At the r²SCAN level, AlPt<sub>7</sub> (Fm-3m, #225) (+3% [111] uniaxial strain, lateral dimensions fixed) shows an E(ε) − E(0) of 13.92 meV atom⁻¹ and a σ (uniaxial, tension positive) of 9.508 GPa.
At the vdW-DF-cx level, Tl<sub>3</sub>AsS<sub>3</sub> (R3m, #160) (-0.8% equibiaxial strain in (0001)) shows an E(ε) − E(0) of 0.447 meV atom⁻¹ and an avg. in-plane stress (+ = tension) of -0.357 GPa.
At the SevenNet-l3i5 (machine-learned potential) level, NiPt<sub>2</sub>Co<sub>2</sub>Fe<sub>5</sub> (P4mm, #99) (-2.4% equibiaxial strain in (100)) shows an E(ε) − E(0) of 6.072 meV atom⁻¹ and an avg. in-plane stress (+ = tension) of -2.935 GPa.
At the rVV10 level, C14H8Se2 (P21/c) (+2% biaxial strain in the (100) plane) shows an E(ε) − E(0) of 0.668 meV atom⁻¹ and an avg. in-plane stress (+ = tension) of 0.418 GPa.
According to DFT-LDA, Li<sub>2</sub>RbBrCl<sub>2</sub> (Immm, #71) (+0.8% [010] uniaxial strain) has an E(ε) − E(0) of 0.125 meV atom⁻¹ and a σ (uniaxial, tension positive) of 0.255 GPa.
According to PET-OMat-S (machine-learned potential), Ge<sub>2</sub>Sn<sub>4</sub>Se<sub>5</sub>Te (P3m1, #156) (sheared by +1.5% between the [1-100] and [11-20] axes) has an E(ε) − E(0) of 0.437 meV atom⁻¹ and a shear stress component of 0.350 GPa.
At the N12 level, AlGa<sub>3</sub>As<sub>3</sub>Sb (R3m, #160) (under biaxial strain of +2.4% in the (0001) plane, other dimensions fixed) shows an E(ε) − E(0) of 12.07 meV atom⁻¹ and an avg. in-plane stress (+ = tension) of 3.400 GPa.
According to SevenNet-0 (machine-learned potential), Y3Zn2Ga (P-3m1) (+2.4% biaxial strain in the (0001) plane) has an E(ε) − E(0) of 7.016 meV atom⁻¹ and an avg. in-plane stress (+ = tension) of 2.009 GPa.
At the HSE level, ZnIn4P4Se (R3m) (+1.6% biaxial strain in the (0001) plane) shows an E(ε) − E(0) of 5.388 meV atom⁻¹ and an avg. in-plane stress (+ = tension) of 2.184 GPa.
At the r²SCAN level, BaTi2O5 (C2/m) (+3.38% shear strain between [100] and [010]) shows an E(ε) − E(0) of 2.628 meV atom⁻¹ and a shear stress component of 2.866 GPa.
According to r2SCAN+D3(BJ), Hf2TiS4Se2 (Cm) (+1% biaxial strain in the (001) plane) has an E(ε) − E(0) of 2.088 meV atom⁻¹ and an avg. in-plane stress (+ = tension) of 1.632 GPa.
At the PET-MAD-S 1.6 (machine-learned potential) level, In<sub>2</sub>CuAgS<sub>4</sub> (I-42m, #121) (sheared by +2.25% between the [001] and [110] axes) shows an E(ε) − E(0) of 0.898 meV atom⁻¹ and a shear stress component of 0.579 GPa.
According to r²SCAN, Zn<sub>3</sub>MgCdO<sub>5</sub> (P1, #1) (+1.2% [010] uniaxial strain) has an E(ε) − E(0) of 0.574 meV atom⁻¹ and a σ (uniaxial, tension positive) of 1.257 GPa.
According to r²SCAN, IrNb (P4/mmm, #123) (-2.4% equibiaxial strain in (100)) (remark: doubtful) has an E(ε) − E(0) of 31.83 meV atom⁻¹.
According to DFT-LDA, Sc3InN4 (Pm-3m) (+1% biaxial strain in the (001) plane) has an E(ε) − E(0) of 3.000 meV atom⁻¹ and an avg. in-plane stress (+ = tension) of 4.149 GPa.
According to r²SCAN, HgPb<sub>5</sub>Se<sub>6</sub> (C2/m, #12) (+0.75% equibiaxial strain in (001)) has an E(ε) − E(0) of 0.624 meV atom⁻¹ and an avg. in-plane stress (+ = tension) of 0.486 GPa.
At the GGA-PBEsol level, YSc4GaN6 (P2/m) (+4.5% uniaxial strain along [100], other dimensions held) shows an E(ε) − E(0) of 24.57 meV atom⁻¹ and a σ (uniaxial, tension positive) of 14.84 GPa.
According to PET-MAD-S 1.6 (machine-learned potential), Al<sub>2</sub>CuMo (P4/mmm, #123) (under biaxial strain of +2.4% in the (100) plane, other dimensions fixed) has an E(ε) − E(0) of 15.12 meV atom⁻¹ and an avg. in-plane stress (+ = tension) of 6.736 GPa.
At the GGA-PBEsol level, LuY<sub>3</sub>La<sub>2</sub>O<sub>9</sub> (P3m1, #156) (under biaxial strain of +1.6% in the (10-10) plane, other dimensions fixed) shows an E(ε) − E(0) of 5.829 meV atom⁻¹ and an avg. in-plane stress (+ = tension) of 4.356 GPa.
At the GGA-PBEsol level, TiNaSe<sub>4</sub> (P2<sub>1</sub>/c, #14) (+1% equibiaxial strain in (010)) shows an E(ε) − E(0) of 0.811 meV atom⁻¹ and an avg. in-plane stress (+ = tension) of 0.546 GPa.
According to r²SCAN, In<sub>7</sub>GaAs<sub>4</sub>Bi<sub>4</sub> (Pm, #6) (+1% [010] uniaxial strain, lateral dimensions fixed) has an E(ε) − E(0) of 0.726 meV atom⁻¹ and a σ (uniaxial, tension positive) of 0.737 GPa.
According to PET-OMAD-S+D3(BJ) (machine-learned potential), Ag<sub>2</sub>TeCl<sub>6</sub> (R-3, #148) (under biaxial strain of +1% in the (11-20) plane, other dimensions fixed) has an E(ε) − E(0) of 0.634 meV atom⁻¹ and an avg. in-plane stress (+ = tension) of 0.435 GPa.
According to MACE-MPA-0 (machine-learned potential), O'3-sodium nickel oxide (+0.75% equibiaxial strain in (001)) has an E(ε) − E(0) of 1.132 meV atom⁻¹ and an avg. in-plane stress (+ = tension) of 2.317 GPa.
According to rev-vdW-DF2, Bi<sub>3</sub>SbSe<sub>2</sub>Te<sub>4</sub> (Pm, #6) (-2% equibiaxial strain in (010)) has an E(ε) − E(0) of 5.747 meV atom⁻¹ and an avg. in-plane stress (+ = tension) of -1.483 GPa.
According to PET-OMat-S (machine-learned potential), La<sub>6</sub>GeTe<sub>3</sub>S<sub>2</sub> (C2/m, #12) (+2.4% [010] uniaxial strain) has an E(ε) − E(0) of 2.945 meV atom⁻¹ and a σ (uniaxial, tension positive) of 1.302 GPa.
According to SevenNet-l3i5 (machine-learned potential), TiCoNi2 (P4/mmm) (-2% biaxial strain in the (001) plane) has an E(ε) − E(0) of 8.409 meV atom⁻¹ and an avg. in-plane stress (+ = tension) of -6.080 GPa.
At the r²SCAN level, In3Ga3NP4As (P1) (+1.5% biaxial strain in the (010) plane, other dimensions held) shows an E(ε) − E(0) of 5.743 meV atom⁻¹ and an avg. in-plane stress (+ = tension) of 2.774 GPa.
According to r²SCAN, PtS (platinum(II) sulfide) (P4<sub>2</sub>/m, #84) (+1% equibiaxial strain in (100)) has an E(ε) − E(0) of 2.420 meV atom⁻¹ and an avg. in-plane stress (+ = tension) of 2.267 GPa.
According to PET-OMAD-S+D3(BJ) (machine-learned potential), CaSr<sub>2</sub>Br<sub>6</sub> (C2/m, #12) (+1.5% [001] uniaxial strain) has an E(ε) − E(0) of 0.713 meV atom⁻¹ and a σ (uniaxial, tension positive) of 0.482 GPa.
According to MACE-MPA-0 (machine-learned potential), trigonal potassium hexafluorogermanate (under biaxial strain of +2.4% in the (0001) plane, other dimensions fixed) has an E(ε) − E(0) of 3.075 meV atom⁻¹ and an avg. in-plane stress (+ = tension) of 1.263 GPa.
At the r2SCAN+rVV10+SOC level, ZrHfSe2Te2 (P2/m) (+3% uniaxial strain along [100]) shows an E(ε) − E(0) of 2.241 meV atom⁻¹ and a σ (uniaxial, tension positive) of 0.781 GPa.
At the PET-MAD-S 1.6 (machine-learned potential) level, Cs<sub>2</sub>PoI<sub>6</sub> (Fm-3m, #225) (+3% equibiaxial strain in (110)) shows an E(ε) − E(0) of 5.360 meV atom⁻¹ and an avg. in-plane stress (+ = tension) of 0.551 GPa.